bare copper(111), reaction HfI4 → HfI3* + I* at a full inhibitor layer of butylphosphonic acid (bound by BuPO3H2 → PC4H10O3* + ½ H2; 5.4 per nm²), 1.48 nm² supercell, gas pressure 10 Pa by transition-state theory on r2SCAN+rVV10 (remark: not checked against measurements; a higher saddle may lie on the way; a product has no bond to the surface, and might desorb; a surface atom is drawn up, over an unknown barrier; an inhibitor lifts off the surface, over an unknown barrier; an unconfirmed saddle; includes a rearrangement of the surface; the inhibitors move aside, over an unknown barrier; the product can fall back, so it assumes a further step that takes 1 s; with estimated vibrations) → log10 of the net turnover frequency in s⁻¹ at 150 °C, neglecting competing reactions -11.1, log10 of the net turnover frequency in s⁻¹ at 250 °C, neglecting competing reactions -11.5, log10 of the net turnover frequency in s⁻¹ at 350 °C, neglecting competing reactions -11.8
bare rhodium(111), inhibitor layer of butanethiol (bound by BuSH → C4H9S* + ½ H2), 0.99 nm² supercell by rev-vdW-DF2//r2SCAN+rVV10 (remark: r2SCAN+rVV10 missed its lab check on layers' densities and losses; its electronic state is in doubt) → saturated surface coverage, with filling stopped when sites run out or the energy gain per further molecule is more than 2.0 eV below that of the first 7.0 molecules per nm²
amorphous HfO2 with 6.7×10¹⁴ OH/cm², reaction O-H* + InCp → O-In* + CpH (InCp = (cyclopentadienyl)indium), 1.19 nm² supercell, gas pressure 10 Pa by transition-state theory on ωB97M-V//r2SCAN+rVV10 (remark: r2SCAN+rVV10 missed its lab check on sticking probabilities; one patch of a glass that a learned potential made) → log10 of the net turnover frequency in s⁻¹ at 150 °C, neglecting competing reactions -1.3, log10 of the net turnover frequency in s⁻¹ at 250 °C, neglecting competing reactions -1.0, log10 of the net turnover frequency in s⁻¹ at 350 °C, neglecting competing reactions -0.8, log10 of the net turnover frequency in s⁻¹ at 450 °C, neglecting competing reactions -0.7
H-passivated Ge(100)-2×1 with each dimer atom bonded to one H, reaction AsH3 → AsH2* + H*, 1.28 nm² supercell by ωB97M-V//r2SCAN+rVV10 (remark: not checked against measurements) → reaction energy from the separated reactants to the adsorbed products 0.31 eV
amorphous MoO3 with 4.1 × 10¹⁴ OH/cm² (model of Mo native oxide), bis(ethylcyclopentadienyl)ruthenium adsorbed on a full inhibitor layer of butanethiol (bound by BuSH + OH* → C4H9S* + H2O; 4.1 per nm²), less one molecule per cell,, 1.46 nm² supercell by transition-state theory on optB88-vdW//r2SCAN+rVV10 (remark: not checked against measurements; one patch of a glass that a learned potential made; with estimated vibrations) → Arrhenius activation energy of molecular desorption at 250 °C 1.26 eV, log10 of the first-order rate constant for molecular desorption in s⁻¹ at 150 °C 3.2, log10 of the first-order rate constant for molecular desorption in s⁻¹ at 250 °C 6.1, log10 of the first-order rate constant for molecular desorption in s⁻¹ at 350 °C 8.0
wurtzite CoO(0001) with 5.7 bridging OH per nm² (a model of cobalt's native oxide), carrying the product of O-H* + Mo(NtBu)2(NMe2)2 → O-Mo(NtBu)2(NMe2)* + HNMe2, reaction Mo(NtBu)2(NMe2)* + H2 → MoH(NtBu)(NHtBu)(NMe2)*, 1.40 nm² cell, gas at 10 Pa by transition-state theory on optB88-vdW//r2SCAN+rVV10 (remark: not checked against measurements; the product can fall back, so it assumes a further step that takes 1 s; the reference surface relaxed to a lower form; this method nearly closes the oxide's gap) → log10 of the net turnover frequency in s⁻¹ at 150 °C, neglecting competing reactions -11.0, log10 of the net turnover frequency in s⁻¹ at 250 °C, neglecting competing reactions -10.8, log10 of the net turnover frequency in s⁻¹ at 350 °C, neglecting competing reactions -10.8, log10 of the net turnover frequency in s⁻¹ at 450 °C, neglecting competing reactions -10.8
bare platinum(111), reaction Ru(EtCp)(dmpd) → Ru(EtCp)* + dmpd* (Ru(EtCp)(dmpd) = (2,4-dimethylpentadienyl)(ethylcyclopentadienyl)ruthenium), 1.07 nm² supercell, gas pressure 10 Pa by transition-state theory on optB88-vdW//r2SCAN+rVV10 (remark: r2SCAN+rVV10 missed its lab check on sticking probabilities; a higher saddle may lie on the way; crowded by its periodic images; its electronic state is in doubt; the adsorbed molecule has a nearly broken bond; the saddle may be that of another motion; with estimated vibrations) → log10 of the net turnover frequency in s⁻¹ at 150 °C, neglecting competing reactions 0.1, log10 of the net turnover frequency in s⁻¹ at 250 °C, neglecting competing reactions 2.7, log10 of the net turnover frequency in s⁻¹ at 350 °C, neglecting competing reactions 3.2, log10 of the net turnover frequency in s⁻¹ at 450 °C, neglecting competing reactions 2.9
disordered RuO2 layer on Ru(0001), with 3.8 OH per nm² (a model of ruthenium's native oxide), reaction MoF6 → MoF5* + F*, 1.57 nm² cell by RPBE//r2SCAN+rVV10 (remark: r2SCAN+rVV10 missed its lab check on barriers; a structure isn't fully relaxed; an approximate top, which may be no true saddle; an unconfirmed saddle; its electronic state is in doubt; one patch of a glass that a learned potential made; the saddle may be that of another motion) → apparent barrier (transition state vs. separated reactants) 0.89 eV
bare ruthenium(0001), reaction Si(NCO)4 → Si(NCO)3* + NCO* at a full inhibitor layer of (dimethylamino)trimethylsilane (bound by SiMe3(NMe2) → SiC5H14N* + ½ H2; 1.9 per nm²), less one molecule per cell,, 1.57 nm² supercell, gas pressure 10 Pa by transition-state theory on rev-vdW-DF2//r2SCAN+rVV10 (remark: not checked against measurements; an unconfirmed saddle; the product can fall back, so it assumes a further step that takes 1 s; with estimated vibrations) → log10 of the net turnover frequency in s⁻¹ at 150 °C, neglecting competing reactions -12.3, log10 of the net turnover frequency in s⁻¹ at 250 °C, neglecting competing reactions -9.6, log10 of the net turnover frequency in s⁻¹ at 350 °C, neglecting competing reactions -7.8
amorphous SiO2 with 4.1×10¹⁴ OH/cm², MoO2Cl2 adsorbed on a full inhibitor layer of octylphosphonic acid (bound by OctPO3H2 + OH* → PC8H18O3* + H2O; 4.1 per nm²), 1.45 nm² supercell, gas pressure 10 Pa by transition-state theory on optB88-vdW//r2SCAN+rVV10 (remark: not checked against measurements; one patch of a glass that a learned potential made; the slab has a lower form; with estimated vibrations) → log10 of the fractional coverage of physisorbed or chemisorbed intact molecules in equilibrium with the gas at 400 °C, not counting reactions -8.6
bare Mo(110), reaction C3H9Si* → CH3* + C2H6Si* at a full inhibitor layer of (diethylamino)trimethylsilane (bound by SiMe3(NEt2) → C4H10N* + SiC3H9*; 1.3 per nm²), 1.54 nm² cell by rev-vdW-DF2//r2SCAN+rVV10 (remark: r2SCAN+rVV10 missed its lab check on layers' densities and losses) → activation energy 0.45 eV
bare TiN(100), reaction [C6H5N]H* + Ru(EtCp)(NC4H4) → [C6H5N]Ru(NC4H4)* + EtCpH (Ru(EtCp)(NC4H4) = (ethylcyclopentadienyl)(pyrrolyl)ruthenium) at a full inhibitor layer of aniline (bound by aniline → C6H6N* + ½ H2; 4.5 per nm²), less one molecule per cell,, 1.78 nm² cell, gas at 10 Pa by transition-state theory on rev-vdW-DF2//r2SCAN+rVV10 (remark: not checked against measurements; from a constrained structure, not a true saddle; with estimated vibrations) → log10 k_fwd (k_fwd in s⁻¹, adsorbed reactant) at 250 °C -17.4